compound	case	functional	Ga–O(ligand) distance [angstrom]	length of the shortest Ga–OH₂ bond [angstrom]	longest Ga–water bond distance [angstrom]
Ga(HO2)(H2O)5²⁺ (aq)	octahedral, singlet, ligand bound by 1 O, protonated at O; ligand, in any protonation state: peroxide	B3LYP-D4/C-PCM with no outer waters	1.905	2.016	2.053